Computed values

Crystal, Space group, System, Functional, Remark, Result
Ti3Co5B2, "P4/mbm, #127", "neutral Co-on-B antisite defect, relative to the pure elements, supercell of 40 atoms", r2SCAN+rVV10, doubtful, formation energy 2.19 eV
CdHgOSe, "Pca2_1, #29", "Cu on the Hg site, substituted fraction x = 1/8", DFT (PBEsol), -, density of states within about 0.4 eV of the Fermi level 0.264 states/eV per atom; spin polarisation near the Fermi level -7.67 %; net spin moment of the cell 0.780 μB; largest spin moment on one atom 0.247 μB
KLiCu2Cl4 (010) surface, "I222, #23", thickness t = 11.0 Å, DFT (PBEsol), -, ionization potential 5.59 eV
Ca3Mn6S2I16, P1, far pair, DFT (LDA), doubtful: it includes the strain energy of another functional's geometry, interaction energy of the pair (negative for attraction) -0.152 eV
CdHgS2 (11-20) surface, "P3m1, #156", thickness t = 4.1 Å, DFT (PBEsol), -, electron affinity 4.01 eV
KLiS, P63/mmc, -, hybrid DFT (HSE06), -, lattice constant a 4.182 Å; lattice constant c 9.025 Å; density 1.898 g/cm³; mean distance to the nearest neighbour 2.711 Å; shortest distance between two atoms 2.414 Å
Sr2CaRuO6, "Fm-3m, #225", -, DFT (PBEsol), not the ground state, net magnetic moment 0.19 μB per atom
Pd3Ni3GeSi2, "P31m, #157", "Co on the Si site, substituted fraction x = 1/6", DFT (PBEsol), -, substitution energy 2.92 eV
ZrNb2N (100) surface, "P4/nmm, #129", thickness t = 4.9 Å, DFT (r2SCAN), -, surface energy 2.38 J/m²
TaPtZn2, "P4mm, #99", -, hybrid DFT (HSE06), -, computed band gap 0.00 eV
RuPtAl4, R-3m, "(11-20) surface, 6.2 Å film", DFT (r2SCAN), -, computed band gap 0.00 eV
Zr5Pb3, "P6_3/mcm, #193", "neutral H interstitial defect, 32-atom supercell", DFT (r2SCAN), -, density of states within about 0.4 eV of the Fermi level 0.690 states/eV per atom